First-principles data

Calculations on Sn3SiGe3C (R3m) with DFT-PBE yield a K0 of 61 GPa.
Calculations on MnCo3B4 (Pm) with DFT-PBEsol yield a calculated density of 7.453 g/cm3, a mean distance to the closest neighbouring atom of 1.952 Å, a lattice constant a of 3.915 Å, a lattice constant b of 3.020 Å, a unit cell dimension c of 5.182 Å and a β (conventional cell) of 90.40 degrees.